{"compound": "monoclinic ordered Ge0.25Sn0.75O", "space_group": "No. 8", "system": "at 2 GPa", "method": "rev-vdW-DF2", "computed energy gap [eV]": 1.2}